We ran r2SCAN+D3(BJ)+SOC on zinc blende ZnTe (-1.5% equibiaxial strain in (001), other strain components zero) and found that its strain energy is 4.693 meV per atom and its mean in-plane stress (negative in compression) is -1.846 GPa.
We ran OFR2 on B3As2Sb [I-4m2] (+2% equibiaxial strain in (001), other strain components zero) and found that its strain energy is 10.58 meV per atom and its mean in-plane stress (negative in compression) is 5.470 GPa.